DFT results

Formula & System & Method & Remark & Result \\
\hline
amorphous InGaZnO_x (In/Ga/Zn molar ratio 4/2/3) & O atom (bonded to 1 In, 1 Ga and 1 Zn; 3.68 Å from the defect) at interstitial H (charge -1; as a hydroxyl; nearest metals In at 2.3 Å, Zn at 2.5 Å, In at 2.6 Å, Zn at 2.8 Å and In at 2.9 Å) & HSE06 on r²SCAN geometries & such values missed their lab check; a learned potential made the glass; metals trap two of the electrons, and in HSE06 such forms are almost never as stable as charge +1; includes a lasting rearrangement of the glass & ¹⁷O C_Q 5.83 MHz \\
gas-phase reaction NbCl5(NHMe2) → NbCl5 + HNMe2 & - & PBE0-D3(BJ) & - & Nb-N bond distance to the departing ligand in the reactant complex 2.399 Å; sum of Wiberg-Mayer bond orders to the leaving ligand 0.34; relaxed bond stiffness (inverse compliance) of the bond being cleaved 87 N/m; q_Bader(leaving ligand) in the reactant 0.13 e; electronic dissociation energy to frozen fragments 164 kJ mol⁻¹ \\
dissociation of MoO(NH)(OH)Cl* into MoO(OH)Cl* and NH* on Mo/N-terminated β-Mo2N(001) & - & harmonic transition-state theory on rev-vdW-DF2 & this method missed its lab check on barriers & log10 k_fwd (s⁻¹) at 200 °C -2.1; log10 k_fwd (s⁻¹) at 300 °C 0.5; log10 k_fwd (s⁻¹) at 400 °C 2.4; log10 of the reverse rate constant in s⁻¹ at 300 °C, per site at unit coverages 2.0 \\
CsCl-type OsAl & single-crystalline, (110) top surface, I ∥ [001], specularity parameter p = 0 at all surfaces & r²SCAN + a Boltzmann size-effect model & not checked against measurements; its bulk resistivity comes from a calculation that missed its lab check & 295 K resistivity of a 5 nm-thick film 10.4 micro-ohm cm; 295 K resistivity of a 10 nm-thick film 8.41 micro-ohm cm; 295 K resistivity of a 20 nm-thick film 7.38 micro-ohm cm \\